DFT results

InAl5PAs5 (space group P3m1), Cd substituting for In, 1 in 4 by HSE06 hybrid DFT (remark: doubtful) => total spin magnetic moment of the cell 0.000 μB, largest local magnetic moment (spin contribution) 0.000 μB
Bi2Sb4S2Te7 (space group P3m1), Se substituting for Te (site 5 of 7), substituted fraction x = 1/21 by TPSSh => calculated largest gap near E_F 0.524 eV, calculated energy gap between occupied and unoccupied states 0.524 eV
ScAuSnS2Se (space group Cmcm) by DFT (PBEsol) => ΔH_f -0.93 eV atom⁻¹
SnGe4C (space group I-4m2), (100) face, 3.8-Å-thick slab passivated with hydrogen by PBEsol+D3(BJ) (remark: doubtful: it includes the strain energy of another functional's geometry) => E_surf with the bulk solid and H2 molecules as reference states 0.187 J/m^2
GaNaK2As2, (010)-oriented slab, ~7 Å thick, outermost K replaced by Cs by HSE06 hybrid DFT => calculated E_gap 0.94 eV
CrInO2 (space group R-3m), (11-20) face, 4.5 Å thick by DFT (PBEsol) => work function Φ 3.64 eV
D03 GaFe3 (space group Fm-3m), Co substituting for Fe (next to 8 Fe), substituted fraction x = 1/24 by r²SCAN+rVV10 => electronic DOS in a window of about ±0.4 eV centered on the Fermi energy 0.742 states/eV per atom, spin polarization P close to the Fermi level -55.28 %, total spin magnetic moment of the cell 60.2 μB, largest local magnetic moment (spin contribution) 2.720 μB
Zr8Ti3HfN4 (space group C2/m) by DFT (PBEsol) => electronic DOS in a window of about ±0.4 eV centered on the Fermi energy 0.698 states/eV per atom, formation energy referenced to the Immm phases of HfZr2N and TiZr2N 7.752 meV/atom